Formula & Space group & Case & Theory & Remark & Result \\
\hline
NiSi$_{2}$(111) surface reaction SiHN(C(CH$_{3}$)(NCH(CH$_{3}$)$_{2}$))(CH(CH$_{3}$)$_{2}$) → iPr-amd + SiH (Si termination, all species adsorbed) & - & iPr-amd: N,N'-diisopropylacetamidinate & RPBE//rev-vdW-DF2 & the saddle has no imaginary mode on a rigid slab; the saddle is mainly another motion than the bond's breaking & forward barrier E$_{a}$,fwd, referenced to the adsorbed reactant 0.71 eV \\
TaP (tantalum monophosphide) & I4$_{1}$md & suspended (001)-oriented film, 0.57 nm in thickness,, 4 atomic layers, unlike faces with the top one Ta-terminated & RPBE on rescaled r²SCAN geometries & not checked against measurements & per-atom excess energy E$_{exc}$ vs. bulk (0 K) 0.804 eV atom⁻¹; excess energy normalized by the nominal surface area at 0 K 2.30 J m-2 \\
reaction Al(N(CH3)2)(CH3)2* → Al(N(CH3)2)(CH3)* + CH3* on Al-terminated γ-TiAl(110) & - & - & RPBE//rev-vdW-DF2 & no saddle was found on the path; the top lies below the separated reactants or products & activation energy along the proposed path, from the adsorbed reactant -0.09 eV; highest energy on the proposed pathway, relative to the vapor-phase reactant -0.68 eV \\
SiO$_{2}$ on Si$_{0.5}$Ge$_{0.5}$(001) strained to the silicon lattice & - & Si dangling bond (backed by two Si and one Ge, a model of the Pb1 centre) near the interface, 1.0 Å into the Si0.5Ge0.5 from interface 1 & HSE06 hybrid DFT & one site in one model; this method missed its lab check & A$_{iso}$(29Si) of the atom with the highest spin population, q = 0 -333.9 MHz \\
amorphous In-Ga-Zn-O (In:Ga:Zn = 4:2:3) & - & In atom (bonded to 6 O at 2.12 to 2.22 Å), defect-free, quenched sample 6 & r2SCAN meta-GGA & such values missed their lab check, which had only other elements; a learned potential made the glass & ¹¹⁵In nuclear quadrupole coupling constant (C_Q) 110 MHz; η$_{Q}$ 0.53 \\
wurtzite-structure GaN with 33.3% of its cation sites occupied by In & - & stress-free, one quasi-random Ga32In16N48 cell, uniform polarization reversal through the layered hexagonal structure & DFT-LDA & not checked against measurements & ΔE$_{sw}$ (switching barrier) 422.4 meV per formula unit; energy difference between the reversed and initial states at fixed dopant positions 0.1 meV per formula unit; P$_{s}$ along c (ΔP/2) 126.5 μC/cm² \\
polar o-Hf$_{0.5}$Zr$_{0.5}$O$_{2}$ with 12.5% of the cations replaced by Sn & - & stress-free, one quasi-random Hf14Zr14Sn4O64 cell, single domain, axis 1 the long one and 3 along the polarization as counted from fluorite & DFT-LDA & not checked against measurements & stiffness matrix element C44 90 GPa; stiffness matrix element C55 88 GPa; stiffness matrix element C66 130 GPa \\
aqueous [In(C$_{2}$H$_{3}$O$_{2}$)(OH)(H$_{2}$O)$_{4}$]⁺ ion & - & octahedral, singlet, ligand bound by 1 carboxyl O; ligand, in any protonation state: acetate & ωB97M-V/SMD//B3LYP-D4 with no outer waters & - & IAO net charge q(In) 1.63 e; intrinsic atomic orbital charge on the acetate ligand -0.59 e; mean IAO charge of the aqua ligands 0.14 e; IAO fragment charge of the hydroxido ligand -0.61 e; IAO partial charge of the most positively charged hydrogen atom 0.440 e \\
gas-phase formation of Ir(CH3O)Cl2 and HCl from IrCl3 and CH3OH by protonolysis & - & - & collision-limit rate theory on ωB97M-V//ωB97X-D3(BJ) & this method missed its lab check on rates; no saddle was found, and the real rate may be far lower; a ground state's spin is unsure; needs a change of spin, so may be far slower; the pair may be trapped as a complex; a second search found a slower path, over a saddle; strong spin-orbit coupling is left out & log10 of an upper bound on the reaction probability per collision (100 °C, singlet path, high-pressure limit) -3.8; log10 of an upper bound on the reaction probability per collision (200 °C, singlet path, high-pressure limit) -3.3; log10 of an upper bound on the reaction probability per collision (300 °C, singlet path, high-pressure limit) -3.0; log10 of an upper bound on the reaction probability per collision (400 °C, singlet path, high-pressure limit) -2.8 \\
rutile modification of TiO$_{2}$ & - & (100) film strained 25% of the way to the lattice of IrO2, space group P42/mnm & G0W0@PBEsol on r²SCAN+rVV10 geometries & not checked against measurements; its symmetry isn't settled & computed bandgap 3.57 eV \\
intermetallic CaGa & Cmcm & r2SCAN structure, axes a < c < b & r2SCAN meta-GGA & the lattice has imaginary phonons at 295 K in one or more functionals & ballistic conductance per unit area across the (001) plane 0.287 ×10¹⁵ S/m²; ballistic conductance per unit area across the (100) plane 0.611 ×10¹⁵ S/m²; ballistic conductance per unit area across the (010) plane 0.200 ×10¹⁵ S/m²; ballistic conductance per unit area across the (110) plane 0.586 ×10¹⁵ S/m²; ballistic conductance per unit area across the (101) plane 0.486 ×10¹⁵ S/m²; ballistic conductance per unit area across the (011) plane 0.297 ×10¹⁵ S/m² \\
antipolar orthorhombic (Pbca) Hf0.5Zr0.5O2 with Ti on 6.25% of the cation sites & - & clamped to the polar phase's (111) plane at +1% biaxial strain, in its own lowest orientation, one quasi-random Hf15Zr15Ti2O64 cell & r²SCAN+rVV10 & - & effective coordination of O atoms 3.4; mean bond length of oxygen atoms 2.139 Å \\